Calculated properties

compound & space group & system & method & workfunction [eV] & expt. \\
\hline
Sn2W & P6_222, hexagonal & (0001) surface, film thickness 12.5 Å & WC & 4.28 & - \\
hcp Ir & P63/mmc & (11-20) surface, 6.9 Å film & DFT-PBE & 4.93 & Ir (fcc, Fm-3m): work function 5.27 eV \\